First-principles data

r2SCAN+rVV10 run on C9H9NO4 in #2 finished: stiffness matrix element C44 = 8.7 GPa, stiffness matrix element C55 = 5.3 GPa, stiffness matrix element C66 = 3.0 GPa, stiffness matrix element C14 = -4.1 GPa, stiffness matrix element C15 = -2.6 GPa, stiffness matrix element C16 = 0.4 GPa
r2SCAN run on BiMg2O6P in #63 finished: zz component of the Bi electric-field-gradient tensor in its principal axis system = -42.4 ×10²¹ V/m², electric field gradient asymmetry η at the bismuth nucleus = 0.15, modulus of the bismuth nuclear quadrupole coupling e²Qq/h = 433 MHz, highest Bi NQR frequency = 72.0 MHz, zz component of the Mg electric-field-gradient tensor in its principal axis system = 1.33 ×10²¹ V/m², electric field gradient asymmetry η at the magnesium nucleus = 0.43
r2SCAN run on La6MnSn2S14 in P3 finished: magnitude of the Mn spin magnetic moment with spin-orbit coupling = 4.34 μB, total spin moment M_spin with spin–orbit coupling (SOC) = 5.00 μB per formula unit
r2SCAN+U run on NaPu2Cl8 in P-1 finished: formation energy = -2.18 eV per atom
r2SCAN run on Pd4AuSb in C2/m finished: perceptual lightness L* = 81, redness (a*) = 1, CIELAB b* = 7, C* value in CIELAB color space = 7
r2SCAN shifted to the HSE06 gap run on FeGeSi30 in #1 finished: static index of refraction (electronic only) = 3.71, electronic contribution to the dielectric constant = 13.7, refractive index at 589 nm = 4.42, long-wavelength Δn = 0.043, birefringence at a wavelength of 589 nm = 0.367, threshold energy for direct absorption of 1 per micrometer = 1.52 eV
r2SCAN+rVV10 run on SnCrRbS4 in #6, 119Sn Mössbauer parameters finished: δ(Sn) relative to CaSnO3 or SnO2 = 1.16 mm/s, QS(Sn) = 0.19 mm/s, zz component of the Sn electric-field-gradient tensor in its principal axis system = -2.26 ×10²¹ V/m², electric field gradient asymmetry η at the tin nucleus = 0.39
r2SCAN+U run on PuCa2NaO6 in #14 finished: theoretical minimum direct energy gap = 2.35 eV, theoretical band gap with SOC = 1.83 eV
r2SCAN run on Ga2Rh5Y2Sb in #127 finished: B0 = 155 GPa
r2SCAN run on LaCu2GeSi in I4mm finished: perceptual lightness L* = 74, redness (a*) = -1, CIELAB b* = 0.00, C* value in CIELAB color space = 1
r2SCAN+rVV10 run on Ca2SrBaSb2O in #107 finished: formation energy = -1.92 eV per atom
r2SCAN run on ZrBiS2 in #15 finished: zz component of the Bi electric-field-gradient tensor in its principal axis system = 77.1 ×10²¹ V/m², electric field gradient asymmetry η at the bismuth nucleus = 0.04, modulus of the bismuth nuclear quadrupole coupling e²Qq/h = 786 MHz, highest Bi NQR frequency = 131 MHz, zz component of the Zr electric-field-gradient tensor in its principal axis system = -4.26 ×10²¹ V/m², electric field gradient asymmetry η at the zirconium nucleus = 0.21
r2SCAN run on Zn8Zr3Sc in #160 finished: rigidity modulus = 68.4 GPa, Young's modulus = 169 GPa, Poisson's ratio = 0.24, ρ_calc = 7.03 g cm⁻³, modulus of hydrostatic compression = 107 GPa, universal anisotropy index A^U = 0.01
r2SCAN run on Na3SiO3(OH)·H2O in #14 finished: Bader volume averaged over Na sites = 8.6 Å³, Bader volume averaged over H sites = 1.6 Å³, Bader volume averaged over Si sites = 2.9 Å³, Bader volume averaged over O sites = 18.2 Å³
r2SCAN run on ZnPdSr4 in #15 finished: modulus of hydrostatic compression = 20.3 GPa
r2SCAN run on PdTl2F4 in #139 finished: electron effective mass in the ab plane = 2.1 m_e, electron effective mass along the c axis = 8.9 m_e
r2SCAN run on Ca5SrS6 in #12 finished: B0 = 60 GPa
r2SCAN+rVV10 run on C13H17N5OS2Zn in #2 finished: O–H nearest-neighbor distance = 0.97 Å, N–H nearest-neighbor distance = 1.02 Å, C–H nearest-neighbor distance = 1.08 Å, C–N nearest-neighbor distance = 1.17 Å, C–S nearest-neighbor distance = 1.61 Å, Zn–N nearest-neighbor distance = 1.96 Å
r2SCAN run on FeSbS in P21/c finished: effective mass of electrons = 3.50 m_e
r2SCAN run on AlNi6Mg5 in #71 finished: mean net atomic charge of Mg from Bader analysis = 1.56 e, mean net atomic charge of Ni from Bader analysis = -1.56 e, mean net atomic charge of Al from Bader analysis = 1.56 e
r2SCAN run on Sn2Zn2Ni3 in #160, 119Sn Mössbauer parameters finished: average Mössbauer isomer shift (IS) referenced to CaSnO3 or SnO2 = 1.53 mm/s
r2SCAN+rVV10 run on Sr6Sb2AsP in #14, 121Sb Mössbauer parameters finished: isomer shift at Sb nuclei (InSb standard) = 1.17 mm/s, Sb quadrupole interaction eQV_zz = 2.28 mm/s, zz component of the Sb electric-field-gradient tensor in its principal axis system = -5.19 ×10²¹ V/m², electric field gradient asymmetry η at the antimony nucleus = 0.38
r2SCAN run on GaPt9Nb2 in #123 finished: bare Drude plasma energy = 2.43 eV, lowest of the three principal unscreened plasma energies = 1.83 eV, lowest-energy plasmon = 13.16 eV, total solar absorptance of an opaque surface = 41 %, luminous transmittance of a 10 nm thick film = 12 %, spectral extent of optical hyperbolicity = 0.00 eV
r2SCAN run on Au6Ga2Al in C2/m finished: zz component of the Ga electric-field-gradient tensor in its principal axis system = 6.14 ×10²¹ V/m², electric field gradient asymmetry η at the gallium nucleus = 0.37, modulus of the gallium nuclear quadrupole coupling e²Qq/h = 25.4 MHz, highest Ga NQR frequency = 13.0 MHz, zz component of the Al electric-field-gradient tensor in its principal axis system = 1.13 ×10²¹ V/m², electric field gradient asymmetry η at the aluminum nucleus = 0.62